Computed values

compound	system	method	remark	core-level C 1s binding-energy shift (relative to C bonded to 3 H and C in gaseous Sc(MeCp)3) [eV]
α-cristobalite SiO2 (101) with silanol number α_OH = 4.9 nm⁻² (single silanols)	C atom (bonded to 3 H and C; one of 3 alike) of intact adsorbed Sc(MeCp)3, adsorbate coverage of 0.61 per nm²	PBEsol ΔSCF on r2SCAN+rVV10 geometries	not checked against measurements; partly dissociated, with a bond stretched by over 18%	-0.44